Simulation summary

* clean Ir(111) surface, band of the bend of CH bonded to two C and Ir (mixed with the C-C stretch of CH bonded to two C and Ir; skeletal bend at CH bonded to two C and Ir; the 5th highest in wavenumber of 6 such; one mode per cell) at the reacting site after the step Pt(MeCp)Me3 → Pt(MeCp)Me2* + Me*, 1.0 nm² per periodic cell: r2SCAN+rVV10 (remark: such values missed their lab check in r2SCAN+rVV10; other bonds also changed, which the equation doesn't show; the product may have lower forms) harmonic normal-mode frequency 698 cm⁻¹
* SiHI2 adsorbed on Si-terminated IrSi(011) (axes b < a < c) precovered with 2.5 CH2CHCH2 per nm², 1.57 nm² cell: r2SCAN+rVV10//rev-vdW-DF2 (remark: the same calculation in rev-vdW-DF2 missed its lab check on clean surfaces; the layer rearranges into a higher form than its reference, and a lower one may exist) formation energy referenced to gas-phase HI, SiH4 and H2 -3.09 eV
* the transition state of the gas-phase reaction CoCp2 + Si(OH)3(Si(OH)3) → Co(Si(OH)3)Cp + Si(OH)3(cyclo[CHCHCHCHCH]), doublet path, step 1 of 2; second reactant: a molecular model of an oxygen vacancy, which is an Si-Si bond; surface modeled: silica: ωB97X-D3(BJ) (remark: another of the model's groups binds in the highest saddle, which may lie too low) imaginary frequency magnitude 163 cm⁻¹, bond length d_Co–Si of the additional bond between the two reacting species 2.63 Å, Mayer bond order (MBO) of the additional Co–Si bond linking the reactants 0.34, bond length d_Co–O of the additional bond between the two reacting species 2.20 Å, Mayer bond order (MBO) of the additional Co–O bond linking the reactants 0.29, net charge of the first reactant fragment from Hirshfeld population analysis -0.05 e
* transition state of the gas-phase silylation Co(Me-amd)2 + Si2H6 → Co(Me-amd)(SiH3) + SiH3N(C(CH3)(NCH3))(CH3), quartet path; Me-amd: N,N'-dimethylacetamidinate: ωB97X-D3(BJ) spin density summed over the first reactant's atoms 2.78
* 4H-SiC, Ti incorporated on the Si sublattice neighboring Mg incorporated on the Si sublattice, 4H polytype, charge -1, C1 symmetry, local vibrational mode: the 2nd highest of 4, mostly of atoms other than the defect's Mg, in a phonon gap: PBEsol at r2SCAN's lattice (remark: its lab check passed, but had no case like this) mode frequency (harmonic) 666 cm⁻¹
* intermetallic Ru2Al3 in I4/mmm, free-standing (101) slab, 0.36 nm thick,, 6 atomic layers, symmetric Al termination, as-cut d_12 = 0.58 Å to the subsurface Al layer, T = 300 K, I ∥ [010]: RPBE on rescaled r2SCAN geometries (remark: not checked against measurements; partly reconstructed from the ideal cut) ballistic electrical conductance per unit transverse length 2.88 G₀/nm, area-normalized ballistic conductance 0.610 ×10¹⁵ S/m², ballistic conductance per area normalized to the bulk value 1.28, conductivity ratio σ/σ_bulk assuming equal, constant relaxation times 0.851
* bixbyite In2O3 in Ia-3, Ga on In's site next to Mo on In's site, charge +1, spin 1, on the In site with 6 O at a mean 2.18 Å and the In site with 6 O at a mean 2.19 Å, about C1 symmetry, nucleus: Mo with 6 O at 2.00 to 2.17 Å, part of the defect and with the most spin: r2SCAN on HSE06 geometries atomic spin population (Voronoi partitioning) 1.588 electrons
* zinc oxide (ZnO), S interstitial migration, path: the lowest for long-range travel within one plane, charge +2: DFT (PBEsol) (remark: a rival form or path lies close; not checked against measurements) migration volume (positive if pressure raises the barrier) -5.8 Å^3, ∂E_m/∂ε_biax in the (001) plane, tensile strain positive 86 meV/%, lowest (signed) strain coefficient of the migration energy among orientations, under uniaxial tension along [100] 6 meV/%, upper limit over orientations of the slope of hopping barrier versus tensile strain, uniaxial loading along [100] 47 meV/%
* tmeda* → CH3N(CH3)CH2CHN(CH3)CH3* + H* on Co/Si-terminated CoSi2(110), tmeda: tetramethylethylenediamine: RPBE//rev-vdW-DF2 (remark: the reactant is unbound in this method, so this means little) E_a from the adsorbed reactant 0.93 eV
* silicon (001)-2x1 passivated with hydrogen except at the sites involved, reaction F* + H* → HF(g) (recombinative desorption) at facing atoms of two dimer rows (Ge-F and Ge-H), A_cell = 2.36 nm²: r2SCAN+rVV10 change in the supercell dipole moment along the outward surface normal from the pre-reaction surface to the TS 0.12 e Å, transition-state Hirshfeld charge of the reacting fluorine atom -0.19 e, transition-state Hirshfeld charge of the reacting hydrogen atom 0.05 e
* N substituting for O near the SiO2/Al0.25Ga0.75N interfaces on both polar faces, interface 2 between Al0.25Ga0.75N (N face, (000-1)) and amorphous SiO2, 2.5 Å into the SiO2, 2 Si nearest neighbours: HSE06 hybrid DFT (remark: one site in one model; includes a wider rearrangement of the stack; not converged with the cell's size; this method missed its lab check) (+3/+2) charge transition level above the VBM of Al0.25Ga0.75N 0.45 eV, E_CBM(Al0.25Ga0.75N) − ε(+3/+2) 3.27 eV, Fermi level above the amorphous SiO2 VBM at which charge states +3 and +2 have equal formation energy 1.30 eV, E_CBM(a-SiO2) − ε(+3/+2) 6.17 eV, (+2/+1) charge transition level above the VBM of Al0.25Ga0.75N 0.91 eV, E_CBM(Al0.25Ga0.75N) − ε(+2/+1) 2.81 eV
* decomposition of adsorbed Mo(CO)6 to adsorbed Mo(CO)5 and adsorbed CO on Mo(321) with 10.8 preadsorbed O atoms per nm², slab cell with a surface area of 1.67 nm²: rev-vdW-DF2 (remark: the layer rearranges into a higher form than its reference, and a lower one may exist) transition-state Mo–C bond length for the bond being broken 2.71 Å, TS imaginary mode frequency with a frozen slab (absolute value) 18 cm⁻¹, Bader charge on the adsorbate in the transition state (net) -3.16 e, ZPE correction to E_a,fwd -0.13 eV